First-principles data

With r2SCAN meta-GGA, we obtain for Al1 F4 Na1 (#14) a mean Na Bader volume of 8.4 Å3, a mean Al Bader volume of 3.0 Å3 and a mean F Bader volume of 14.2 Å3.
Calculations on C1 O7 Sc2 Si1 (#2) with r2SCAN meta-GGA yield a ΔE_hull of 4 meV atom⁻¹, a cohesive energy per atom of 6.62 eV atom⁻¹ and a calculated density of 3.62 g/cc.
With r2SCAN meta-GGA, we obtain for Ir4 P3 Zr2 (#189) a worst-axis ρ0λ of 124 ×10⁻¹⁶ Ω m².
Calculations on Ag1 Cl5 Pu1 Rb1 (#15) with r²SCAN+U yield a barycentre of the filled part of the Pu 5f band referenced to the valence band edge Ev of -0.56 eV, a number of 3p electrons per chlorine atom in filled states of 5.5 and a barycentre of the filled part of the Cl 3p band referenced to the valence band edge Ev of -2.83 eV.
Calculations on Be2 H7 Li2 Rb1 (#62) with r2SCAN meta-GGA yield a Vzz at the Rb nucleus of -3.21 ×10²¹ V/m², a (Vxx − Vyy)/Vzz at the Rb site of 0.25, a magnitude of CQ(Rb) of 10.4 MHz, a position of the highest-frequency peak in the rubidium NQR spectrum of 5.24 MHz, a Vzz at the Li nucleus of 0.06 ×10²¹ V/m² and a (Vxx − Vyy)/Vzz at the Li site of 0.66.
Calculations on BiCrTiO6 (P42nm) with r²SCAN+U yield an elastic modulus c11 of 242 GPa, an elastic modulus c12 of 169 GPa, an elastic modulus c13 of 145 GPa, an elastic modulus c33 of 413 GPa, an elastic modulus c44 of 96.3 GPa and an elastic modulus c66 of 200 GPa.
Calculations on double perovskite Cs₂KTbCl₆ with r²SCAN+rVV10 yield a mean Cs Bader volume of 42.6 Å3, a mean K Bader volume of 18.7 Å3, a mean Tb Bader volume of 15.1 Å3 and a mean Cl Bader volume of 36.6 Å3.
Calculations on Al1 Ni1 Pd2 (#69) with r2SCAN meta-GGA yield a NN Ni–Al separation of 2.51 angstrom and a NN Pd–Al separation of 2.60 angstrom.